First-principles data

[r²SCAN] CuO (space group P42/mmc, #131), Br atom occupying an O lattice site (Br_O), 1/16 substitution (remark: doubtful: a missing or small moment may come from starting with too little spin, or none): density of states within about 0.4 eV of the Fermi energy = 0.560 states/eV per atom
[HSE] Co4Sn6Y (space group I-42m, #121), (001) face, t_film = 13.9 Å: computed band gap = 0.00 eV
[mBEEF] Cu2PdY3 (space group P4/mmm, #123), (110) face, t_film = 9.7 Å (remark: doubtful: it includes the strain energy of another functional's geometry): surface energy per unit area = 1.05 J m⁻²
[MACE-MPA-0 (machine-learned potential)] Hf5Pd3 (space group P4/mmm), (110) surface, 4.6 Å film: surface energy per unit area = 1.56 J m⁻²
[HSE] Hf2S3Se3Ta, two-dimensional crystal: density of states within about 0.4 eV of the Fermi energy = 0.303 states/eV per atom
[r²SCAN] CrMo2W (space group P4/mmm, #123), Fe atom occupying a Cr lattice site (Fe_Cr), 1/8 substitution (remark: doubtful: the cells may be in different spin or electronic states, so their differences needn't come from the stated change): a = 3.099 angstrom, unit cell dimension c = 6.162 angstrom, doped-site bond distance d_avg, averaged over the 8 nearest neighbours = 2.662 angstrom, volume change per atom = 0.405 %
[DFT-LDA] Te2Ti3 (space group I4/mmm, #139), two-dimensional crystal, thickness of 3 layers: density of states within about 0.2 eV of the Fermi energy = 0.850 states/eV per atom
[GGA-PBEsol] CdCeCsSe3 (space group Cmcm, #63), P atom occupying a Se lattice site (P_Se) (4-fold site), 1/18 substitution: net spin magnetisation per cell = 5 Bohr magnetons, maximum spin magnetic moment on a single atom = 0.861 Bohr magnetons
[GGA-PBEsol] LaSeO3F (space group P21/m): atomic volume = 19.1 Å³ per atom
[r2SCAN+D4] LaAt3 (space group Cmcm), sheet, 1 layer: E_form = -1.75 eV per atom
[OFR2] Ni7Sn (space group Fm-3m), neutral Ni-on-Sn antisite, 32-atom cell, Sn-rich (remark: doubtful: it includes the strain energy of another functional's geometry): formation energy E_f = 0.59 eV
[MACE-MPA-0 (machine-learned potential)] Bi2HfO6Sr (space group R3, #146): atomic volume = 16.1 Å³ per atom
[AM05] AlAsIn3Sb3 (space group Pmm2, #25), Ge atom occupying an Al lattice site (Ge_Al), 1/4 substitution: computed energy gap between occupied and unoccupied states = 0.000 eV
[r²SCAN] FeGa3 (space group P42/mnm, #136), Te atom occupying a Ga lattice site (Te_Ga) (3-fold site), 1/24 substitution (remark: doubtful): net spin magnetisation per cell = 1 Bohr magnetons, maximum spin magnetic moment on a single atom = 0.892 Bohr magnetons
[rMS-RPBEl] La2Pd2Pt4Ga (space group C2): density of states within about 0.4 eV of the Fermi energy = 0.360 states/eV per atom
[DFT-LDA] AgBaO2 (space group P4/mmm, #123): density of states within about 0.4 eV of the Fermi energy = 0.274 states/eV per atom
[GGA-PBEsol] Al3CoNi3 (space group Imm2, #44): B_0 = 167 GPa
[HSE06+BSE] LuO4P (space group P4/nbm, #125) (remark: doubtful): ground-state direct-exciton binding energy = 1.409 eV, lowest bright exciton energy = 5.375 eV, refractive index n at 589 nm with electron-hole interaction = 1.883 [experiment: LuO4P (I41/amd): refractive index 1.855 (at 589 nm, along c)]
[GGA-PBEsol] Al2PtYZn (space group I4mm, #107): elastic constant C33 = 160.6 GPa, elastic constant C44 = 43.87 GPa, Poisson's ratio (Hill) = 0.341, longitudinal wave speed c_L in a polycrystal = 4.617 km s⁻¹, isotropic aggregate V_S = 2.271 km s⁻¹, Debye temperature (elastic) = 288.8 K
[r2SCAN+D3(BJ)-ATM] Cd2S3SeZn2 (space group Fmm2, #42), As atom occupying a S lattice site (As_S) (site 2 of 2), 1/12 substitution (remark: doubtful: it includes the strain energy of another functional's geometry): ΔE_sub = 2.45 eV
[r²SCAN] CNSc4 (space group P2/m, #10): density of states within about 0.4 eV of the Fermi energy = 0.693 states/eV per atom
[vdW-DF3-opt2] RhSc3Zn8 (space group Cm, #8): density of states within about 0.4 eV of the Fermi energy = 0.535 states/eV per atom
[GGA-PBEsol] CdS3Te2Zn4 (space group Imm2, #44): hole effective mass (harmonic mean over directions) = 0.505 m₀, Voigt–Reuss–Hill shear modulus = 24.87 GPa, polycrystalline Young's modulus (Hill) = 65.79 GPa, Poisson's ratio (Hill) = 0.323, longitudinal wave speed c_L in a polycrystal = 4.306 km s⁻¹
[PET-OMat-S (machine-learned potential)] Ba6Ga2O (space group P21/c, #14), Cs atom occupying a Ba lattice site (Cs_Ba) (site 1 of 3), 1/24 substitution: ΔE_sub = 0.89 eV